Simulation summary

PBE run on ordered NbAs0.25P0.75 (C2), -2.4% uniaxial strain along [010] finished: a-axis lattice constant = 4.809 Å, b = 11.23 Å, unit-cell edge length c = 4.809 Å, density = 6.901 g/cm^3, average nearest-neighbour interatomic distance = 2.539 Å, smallest first-neighbour distance of phosphorus = 2.517 Å
PBE run on ordered Sn0.5Si0.5O2 (Cmmm), +1.6% biaxial strain in the (100) plane finished: a-axis lattice constant = 6.280 Å, b = 6.611 Å, unit-cell edge length c = 3.028 Å, density = 5.569 g/cm^3, average nearest-neighbour interatomic distance = 1.861 Å, smallest first-neighbour distance of tin = 2.043 Å